According to hybrid DFT (HSE06), a substitutional aluminum impurity paired with a substitutional gallium impurity in diamond cubic Si (charge -1, spin 1/2, about C3v symmetry, nucleus: Si with 3 Si at 2.34 to 2.35 Å and 1 Al at 2.41 Å, 4.04 Å from the atom with the most spin, mean of 3 alike) (remark: the isotropic part lacks core polarization) has a ²⁹Si HFC Axx (principal value of smallest magnitude) of -6.65 MHz, a ²⁹Si A-tensor principal component of second-largest magnitude of -7.29 MHz and a largest-magnitude principal value of the ²⁹Si hyperfine tensor of -15.1 MHz.